r2SCAN+rVV10 run on Cs2Sn3Sb2S10 (P2_1/c) finished: gap slope with pressure = -92.5 meV/GPa, calculated gap slope with log volume = 1.50 eV, calculated least direct gap slope with log volume = 1.38 eV, hydrostatic bulk modulus = 16.2 GPa
r2SCAN run on Ti6Co7 (R-3m) finished: mean Bader charge (Ti) = 0.99 e, mean Bader charge (Co) = -0.85 e
HSE06 run on Ca8AsP3Br4 (R-3m) finished: calculated band gap = 2.22 eV
r2SCAN run on CaAu2AlSi (I-4m2) finished: unscreened plasma energy of free electrons = 5.91 eV, least unscreened plasma energy over polarisations = 5.31 eV, lowest plasmon = 13.60 eV, plasmonic quality −ε1/ε2 at 633 nm = 0.32, sunlight absorbed by an opaque piece = 35 %, daylight through a 10 nm film = 26 %
r2SCAN run on TiV2Pd (Ama2) finished: magnetisation = 0.004 T, spin polarisation at Fermi level = 9 %
r2SCAN run on TaRh5 (Cmmm) finished: formation energy = -0.42 eV/atom
r2SCAN run on CuAu4Al (Cmmm) finished: states at Fermi level with spin-orbit coupling = 0.31 per eV per atom
r2SCAN run on CsPb2PuO6 (R3) finished: nearest neighbours (Pu–O) = 2.01 Å, nearest neighbours (Pb–O) = 2.26 Å, nearest neighbours (Cs–O) = 2.98 Å
r2SCAN+rVV10 shifted to the HSE06 gap run on C6H12O4 (P2/c) finished: refractive index at 589 nm (at 38° from c) = 1.53, refractive index at 589 nm (along b) = 1.59, refractive index at 589 nm (at 34° from a) = 1.62
r2SCAN run on Mg2MoB6 (P6/mmm) finished: resistivity times mean free path along worst axis = 49.5 ×10⁻¹⁶ Ω m²
r2SCAN run on ScHfTaO6 (P4_2nm) finished: electrons per atom (filled shells, Sc 3d) = 1.1, band centre from the valence band top (filled shells, Sc 3d) = -2.99 eV, electrons per atom (filled shells, Hf 5d) = 1.6, band centre from the valence band top (filled shells, Hf 5d) = -3.48 eV, electrons per atom (filled shells, Ta 5d) = 2.3, band centre from the valence band top (filled shells, Ta 5d) = -3.96 eV
r2SCAN run on ZrTi4Ni2 (Cmmm) finished: electrons per atom (filled shells, Zr 4d) = 3.1, band centre from the Fermi level (filled shells, Zr 4d) = -1.60 eV, electrons per atom (filled shells, Ti 3d) = 3.0, band centre from the Fermi level (filled shells, Ti 3d) = -1.39 eV, electrons per atom (filled shells, Ni 3d) = 8.8, band centre from the Fermi level (filled shells, Ni 3d) = -2.59 eV